At the r²SCAN+rVV10 level, BaRhIn (space group P21/c) shows a net spin moment of 0.00 μB per atom.

According to r²SCAN, a neutral oxygen-site vacancy in K24Ir8O33 (space group Amm2) has a vacancy-induced change in total magnetic moment of 0.00 μ_B.

At the r²SCAN level, Li2SbF5 (space group Cm) shows a volume of 13.8 Å³/atom.

At the r²SCAN level, CoAl3 (space group C2/m) shows a density of 4.07 g/cc, an energy above the convex hull of competing phases of 1 meV per atom, an energy of cohesion of 4.24 eV atom⁻¹ and a N(EF) of 0.24 per eV per atom.

At the r²SCAN+rVV10 level, K6H4O (space group R-3c) shows a density of 1.66 g/cc, an energy above the convex hull of competing phases of 62 meV per atom and an energy of cohesion of 2.12 eV atom⁻¹.

According to r²SCAN, Co12Ni17 (space group I-43m) has a density of 9.04 g/cc, an energy above the convex hull of competing phases of 82 meV per atom, an energy of cohesion of 4.62 eV atom⁻¹ and a N(EF) of 0.79 per eV per atom.

At the r²SCAN level, ZnGaPS (space group Pmm2) shows an E_f of -0.73 eV atom⁻¹.

According to r²SCAN, Ca2YTh3Sb6 (space group P-31m) has a net spin moment of 0.00 μB per atom.